Simulation summary

Within r2SCAN+rVV10, titanite-type CaGe2O5 (C2/c, #15) is found to have a computed Kane energy at the minimum direct band gap of 0.00 eV.
tetragonal NbZnAl2 (P4/mmm, #123) was studied in r2SCAN, where its average volume per atom equals 15.3 Å³ per atom.
paraelectric LN (R-3c, #167) was studied in r2SCAN, where its effective mass of electrons equals 0.64 m_0.
rhombohedral HgUO4 (R-3m, #166) was studied in r2SCAN+rVV10, where its average volume per atom equals 12.9 Å³ per atom.